* Li2Cu3Ge (R-3m): r2SCAN, from the optical spectrum ħω_p (Drude) 6.14 eV
* Ca2CdN2 (I4/mmm): G0W0 from r2SCAN (with r2SCAN's spin-orbit coupling added) calculated lowest direct energy gap at the G0W0 level including spin–orbit interaction 1.85 eV, calculated minimum direct gap minus fundamental gap from G0W0 with spin-orbit coupling 0.89 eV